| Crystal | Symmetry | Theory | Hill shear modulus [GPa] | Hill-averaged Young's modulus [GPa] | C11 [GPa] | C12 [GPa] | C13 [GPa] | C33 [GPa] |
|---|---|---|---|---|---|---|---|---|
| Fe₅Mn₃ | I4/mmm | MACE-MPA-0 (machine-learned potential) | 83.77 | 199.3 | 265.3 | -23.19 | 83.71 | 144.8 |